We ran r2SCAN meta-GGA on Gd-doped wurtzite GaN with Gd on 25% of cation sites (fully relaxed, one Ga₃₆Gd₁₂N₄₈ SQS, uniform switching through the layered hexagonal (P6_3/mmc) structure) (remark: the same calculation in r2SCAN+rVV10 missed its lab check; real films switch at far lower fields) and found that its intrinsic coercive field from the path's steepest slope (forward) is 28.2 MV/cm and its intrinsic coercive field from the path's steepest slope (backward) is 26.3 MV/cm.

We ran HISS on the molecular O₂ interstitial defect in a-InGaZnO₄ cooled at a rate of 3 K ps⁻¹ (cavity-adjacent position occupied in the 0 charge state by spin-triplet O₂, both O atoms uncoordinated by metal) (remark: a learned potential made the glass; not checked against measurements, and a related check on crystals missed; one site in one model) and found that its transition level below conduction band (0/-2) is 1.00 eV, its transition level below conduction band (0/-1) is 0.79 eV and its transition level below conduction band (-1/-2) is 1.20 eV.

We ran r2SCAN-D4//ωB97X-D3(BJ) on the gas-phase dissociative electron attachment e⁻ + Mo(NtBu)2F2 → Mo(NtBu)F2⁻ + NtBu (remark: not checked against measurements) and found that its thermochemical threshold energy at 0 K is 3.52 eV.

When the gas-phase dissociative ionization e⁻ + GaMe3(AsH3) → GaMe2(AsH3) + CH3⁺ + 2 e⁻ is calculated with CCSD(T)//ωB97X-D3(BJ) (remark: not checked against measurements), the thermochemical threshold energy at 0 K is 13.09 eV.

When a free-standing (110) slab of cubic (Fm-3m) ZrO₂ with 12 cation layers (unpassivated, symmetry enforced) is calculated with r2SCAN+rVV10 (remark: not checked against measurements; keeps its phase only while its symmetry is held), the surface stress along the cell's 5.08 Å edge (positive if tensile) is -2.49 N/m, the surface stress perpendicular to the cell's 5.08 Å edge (positive if tensile) is 5.78 N/m and the magnitude of the shear surface stress along the cell's 5.08 Å edge is 0.03 N/m.

We ran optB88-vdW//rev-vdW-DF2 on Rh(cyclo[C(CHCH3)CHCHCHCH]) adsorbed on Rh(111) precovered with 4.0 N per nm² (A = 1.01 nm²) (remark: the same calculation in rev-vdW-DF2 missed its lab check on clean surfaces) and found that its formation energy (against Rh(s), CH4(g) and H2(g)) is 6.27 eV.

We ran RPBE on the asymmetric Σ3 [11̄0] tilt boundary joining the (111̄) and (1̄1̄5) planes of two body-centred cubic tungsten grains (remark: not checked against measurements) and found that its work of separation is 5.71 J/m².

We ran one-shot HSE06 on r2SCAN+rVV10 orbitals and geometries on a free-standing (0001) film of 3 cation layers cut from wurtzite (P63mc) ZnO (bare, faces named by its polarization as cut) (remark: not checked against measurements; the film left that phase as it relaxed, and what it became depends on the search) and found that its excess energy per surface area (mean of both faces, relative to the crystal) is 0.914 J/m² and its energy relative to the bulk wurtzite (P63mc) phase is 343.7 meV per cation.